DFT results

formula	space group	system	functional	calculated fundamental gap including spin–orbit effects [eV]
In$_3$PS$_2$	P3m1	gap: HSE06, wavelength: 589, thickness: 500	HSE06, changed by as much as spin-orbit coupling changes PBE's	1.13
rock-salt BaTe	Fm$\bar{3}$m	temperature: 300, bands: hse06, carriers: electrons, doping: 19	derived from HSE06 and from r²SCAN's bands fitted to HSE06's (with spin-orbit coupling)	2.01